{"compound": "Tm2OS2", "space_group": "P21/c", "method": "r²SCAN shifted to the HSE06 gap", "n(589 nm) at 48° from the a axis": 2.41, "index of refraction at 589 nm for light polarized 39° from the c-axis": 2.48, "refractive index along the b axis at 589 nm": 2.49}
{"compound": "protactinium plutonium oxide PaPuO6", "space_group": "No. 87", "method": "r²SCAN shifted to the HSE06 gap", "n_⊥c (λ = 589 nm)": 2.32, "refractive index n_c at 589 nm": 2.29}
{"compound": "praseodymium neodymium nitride PrNd4N5", "space_group": "No. 79", "method": "r²SCAN shifted to the HSE06 gap", "n_⊥c (λ = 589 nm)": 2.81, "refractive index n_c at 589 nm": 3.01}
{"compound": "NaMg2NpO6", "space_group": "R3", "method": "r²SCAN shifted to the HSE06 gap+SOC", "n_⊥c (λ = 589 nm)": 2.11, "refractive index n_c at 589 nm": 2.06}
{"compound": "hexagonal antiperovskite BiBa3N", "method": "r²SCAN shifted to the HSE06 gap+SOC", "n_⊥c (λ = 589 nm)": 3.63, "refractive index n_c at 589 nm": 3.77}
{"compound": "copper gallium aluminum selenide CuGaAl4Se8", "space_group": "No. 111", "method": "r²SCAN shifted to the HSE06 gap", "n_⊥c (λ = 589 nm)": 2.56, "refractive index n_c at 589 nm": 2.65}
{"compound": "lithium thallium uranium bromide LiTlUBr6", "space_group": "No. 163", "method": "r²SCAN+U shifted to the HSE06 gap", "n_⊥c (λ = 589 nm)": 1.91, "refractive index n_c at 589 nm": 1.92}
{"compound": "magnesium hafnium titanium nitride Mg3HfTi2N6", "space_group": "No. 12", "method": "r²SCAN shifted to the HSE06 gap", "index of refraction at 589 nm for light polarized perpendicular to the ab-plane": 2.87, "refractive index along the b axis at 589 nm": 3.34, "real part of the refractive index for E ∥ a at 589 nm": 3.34}
{"compound": "C10H9CuN2O8", "space_group": "No. 2", "method": "r²SCAN+rVV10 shifted to the HSE06 gap", "index of refraction at 589 nm for light polarized 12° from the c-axis": 1.61, "refractive index for 589 nm light polarised at an angle of 51° to the b-axis": 2.04, "refractive index for 589 nm light polarised at an angle of 40° to the b-axis": 2.19}
{"compound": "CsRb2LaBr6", "space_group": "P21/c", "method": "r²SCAN+rVV10 shifted to the HSE06 gap", "index of refraction at 589 nm for light polarized 14° from the c-axis": 1.69, "n(589 nm) at 18° from the a axis": 1.70, "refractive index along the b axis at 589 nm": 1.70}
{"compound": "CrPSe4", "space_group": "No. 12", "method": "r²SCAN+rVV10 shifted to the HSE06 gap", "refractive index n_c at 589 nm": 2.96, "refractive index along the b axis at 589 nm": 3.88, "real part of the refractive index for E ∥ a at 589 nm": 4.00}
{"compound": "aluminum tin selenide Al4SnSe7", "space_group": "No. 31", "method": "r²SCAN+rVV10 shifted to the HSE06 gap", "real part of the refractive index for E ∥ a at 589 nm": 2.58, "refractive index along the b axis at 589 nm": 2.56, "refractive index n_c at 589 nm": 2.64}
{"compound": "rubidium actinium plutonium sulfide Rb3Ac3PuS8", "space_group": "No. 166", "method": "r²SCAN+rVV10 shifted to the HSE06 gap", "n_⊥c (λ = 589 nm)": 2.28, "refractive index n_c at 589 nm": 2.02}
{"compound": "GeS2O6", "space_group": "No. 14", "method": "r²SCAN shifted to the HSE06 gap", "refractive index along the b axis at 589 nm": 1.74, "refractive index (589 nm, nearly ⊥ ab plane)": 1.75, "n(589 nm) at 4° from the a axis": 1.82}
{"compound": "KTmSiS4", "space_group": "P21", "method": "r²SCAN shifted to the HSE06 gap", "refractive index (589 nm, nearly ⊥ ab plane)": 2.15, "refractive index along the b axis at 589 nm": 2.20, "n(589 nm) at 3° from the a axis": 2.25}
{"compound": "Ag2MoO5", "space_group": "C2/c", "method": "r²SCAN shifted to the HSE06 gap", "index of refraction at 589 nm for light polarized 7° from the c-axis": 1.60, "refractive index along the b axis at 589 nm": 2.53, "refractive index at 589 nm for light polarized almost perpendicular to the bc plane": 3.20}
{"compound": "C11H11N3O3", "space_group": "No. 4", "method": "r²SCAN+rVV10 shifted to the HSE06 gap", "refractive index along the b axis at 589 nm": 1.74, "real part of the refractive index for E ∥ a at 589 nm": 1.97, "index of refraction at 589 nm for light polarized perpendicular to the ab-plane": 2.42}
{"compound": "FeHf2F11", "space_group": "Ibam", "method": "r²SCAN+U shifted to the HSE06 gap", "real part of the refractive index for E ∥ a at 589 nm": 1.54, "refractive index along the b axis at 589 nm": 1.57, "refractive index n_c at 589 nm": 1.57}
{"compound": "C11H14BrNO3", "space_group": "No. 4", "method": "r²SCAN+rVV10 shifted to the HSE06 gap", "refractive index at 589 nm for light polarized almost perpendicular to the bc plane": 1.61, "refractive index along the b axis at 589 nm": 1.65, "index of refraction at 589 nm for light polarized 6° from the c-axis": 1.70}
{"compound": "strontium terbium gold telluride SrTbAuTe3", "space_group": "No. 63", "method": "r²SCAN+rVV10 shifted to the HSE06 gap", "real part of the refractive index for E ∥ a at 589 nm": 3.45, "refractive index along the b axis at 589 nm": 3.53, "refractive index n_c at 589 nm": 3.57}
{"compound": "potassium copper plutonium telluride KCuPu2Te4", "space_group": "No. 63", "method": "r²SCAN+rVV10 shifted to the HSE06 gap", "real part of the refractive index for E ∥ a at 589 nm": 2.89, "refractive index along the b axis at 589 nm": 3.05, "refractive index n_c at 589 nm": 2.98}
{"compound": "potassium hexabromoniobate(IV)", "space_group": "No. 14", "method": "r²SCAN+rVV10 shifted to the HSE06 gap", "refractive index along the b axis at 589 nm": 1.89, "n(589 nm) at 25° from the a axis": 1.90, "index of refraction at 589 nm for light polarized 11° from the c-axis": 1.97}
{"compound": "C20H14Cl2", "space_group": "No. 14", "method": "r²SCAN+rVV10 shifted to the HSE06 gap", "refractive index along the b axis at 589 nm": 1.83, "n(589 nm) at 27° from the a axis": 2.06, "index of refraction at 589 nm for light polarized 35° from the c-axis": 2.37}
{"compound": "K3Ni2O4", "space_group": "P21/m", "method": "r²SCAN+U shifted to the HSE06 gap", "index of refraction at 589 nm for light polarized 22° from the c-axis": 1.82, "n(589 nm) at 44° from the a axis": 1.98, "refractive index along the b axis at 589 nm": 2.64}